Computed values

- monoclinic Al₃GaP₃As [Cm]: PBE+D3(BJ)+SOC (remark: doubtful: it includes the strain energy of another functional's geometry) formation energy per atom -0.5 eV/atom
- cubic TaB [Fm3̄m]: DFT (PBEsol) lattice parameter a 4.561 Å
- tetragonal YScN₂ (1 1 0) surface [P4/mmm], t_film = 16.6 Å: WC WF 3.0 eV
- tetragonal SrAl₄ [I4/mmm]: DFT (PBE) formation energy per atom -0.2 eV/atom
- trigonal WSTe [P3̄m1]: PBE+D3(BJ) (remark: doubtful: the gap is so narrow that the bands may be inverted) hole effective mass m_h* harmonically averaged over directions 0.677 m_0
- tetragonal TiN [I4/mmm]: DFT (PBEsol) lattice parameter a 2.975 Å, c-axis lattice parameter 4.203 Å, ρ_calc 5.523 g/cc, mean NN distance 2.102 Å, average bond length from N to its 6 closest atoms 2.103 Å; vs experiment: TiN (cubic, Fm-3m): density 5.4 g/cm³ (293 K)
- tetragonal La₂Ni₂In (1 0 0) surface [P4/mbm], t_film = 3.8 Å: DFT (PBEsol) WF 2.5 eV
- orthorhombic HfTiGe₂O₈ [Immm]: DFT (PBE) average electronic part of the relative permittivity 5.347, long-wavelength refractive index n_∞ averaged over polarisation directions 2.312
- hexagonal Mo₃CrN₄ (112̄0) surface [P6̄m2], t_film = 7.0 Å: DFT (PBE) (remark: doubtful) density of electronic states g(E) within roughly 0.2 eV on either side of the Fermi level 0.609 states/eV per atom
- Ge2STe [Pm], neutral S vacancy, 32-atom cell: DFT (PBEsol) average outward relaxation of the first-neighbor shell around the defect -0.847 Å, maximum displacement of a host atom from its unrelaxed position 2.523 Å
- monoclinic PdTa₂S₃Se₃ [Cm], 2D sheet, number of layers: 2: PBE+D3(BJ) density of electronic states g(E) within roughly 0.2 eV on either side of the Fermi level 0.145 states/eV per atom
- trigonal Zr₂CN [P3̄m1], neutral vacant C site (site 1 of 2), 36-atom supercell, referenced to the pure elements: DFT-LDA (remark: doubtful: it includes the strain energy of another functional's geometry) energy of formation 1.3 eV
- Zr₃Te₄S₂, 2D sheet: DFT (PBE) (remark: doubtful: it includes the strain energy of another functional's geometry) mixing energy relative to isostructural ZrTe₂ and ZrS₂ sheets 7.115 meV/atom
- 2H-SnS₂ [P3̄m1], 2D sheet, 1 layer thick: PBE0@PBE calculated E_gap 3.0 eV; vs experiment: SnS2 (P-3m1): band gap 2.27 eV (monolayer)
- monoclinic SnGeSe₂ [P2₁/m], 2D sheet, number of layers: 2: HSE06@PBE calculated E_gap 1.1 eV
- baddeleyite-type NbNO [P21/c], C substituting for N, 12.5% C: DFT (PBEsol) net spin magnetization integrated over the cell 0.922 Bohr magnetons, largest local spin magnetic moment μ_spin 0.204 Bohr magnetons
- TaNbRu6 [P4/mmm], neutral Nb-on-Ta antisite, 32-atom cell, from the pure elements: MS2 (remark: doubtful: it includes the strain energy of another functional's geometry) energy of formation 0.2 eV
- HfZrSnSe6 [P3m1], Br substituting for Se (site 1 of 6), 1 in 24: DFT (PBE) (remark: doubtful: it includes the strain energy of another functional's geometry) substitution energy E_sub -0.5 eV
- trigonal PtNiCuAl₂ [P3m1]: SevenNet-0 (machine-learned potential) G_VRH 37.70 GPa, E_VRH 103.8 GPa, elastic stiffness coefficient c11 194.2 GPa, elastic stiffness coefficient c12 123.4 GPa, elastic stiffness coefficient c13 94.03 GPa, elastic stiffness coefficient c33 247.9 GPa
- orthorhombic TaWMo₂P₄ [Pmm2], B-for-P substitution (next to 2 Mo and 4 Ta), doped with 6.25% boron: DFT (r2SCAN) density of electronic states g(E) within roughly 0.4 eV on either side of the Fermi level 0.349 states/eV per atom
- monoclinic OsRu₃P₈ [C2/m]: DFT (PBEsol) formation energy per atom -0.7 eV/atom
- chalcopyrite BeSiAs₂, neutral vacant As site, 32-atom supercell, referenced to the pure elements: r²SCAN+D3(BJ) (remark: doubtful: it includes the strain energy of another functional's geometry) energy of formation 3.5 eV
- orthorhombic Sn₂GeSiO₈ [Cmmm], neutral vacant Sn site, simulation box of 24 atoms: DFT (PBE) (remark: doubtful: the moment doesn't fit the electron count, so bands are partly filled on this k-mesh) net spin magnetization integrated over the cell 1.045 Bohr magnetons, largest local spin magnetic moment μ_spin 0.270 Bohr magnetons
- orthorhombic PtNiGe₂ (0 1 0) surface [Pmc2₁], t_film = 11.9 Å: DFT (PBEsol) density of electronic states g(E) within roughly 0.2 eV on either side of the Fermi level 0.512 states/eV per atom